Calculated properties

We ran B3LYP-D4/C-PCM on the first transition state in the aqueous cleavage of the Si-Ge bond of SiH2(GeH3)-GeH3 (a cluster model of SiGe) by F⁻ with NH4⁺ (3 further explicit waters, etchant at 1 mol/L, its parts already together, associative path; at this point: Si-F forms) and found that its Si–Ge distance to the leaving group is 2.437 angstrom, its imaginary-mode frequency νi (magnitude) is 114 cm⁻¹, its forming Si–F bond distance is 2.334 angstrom and its entering group–reaction centre–leaving group angle is 176 °.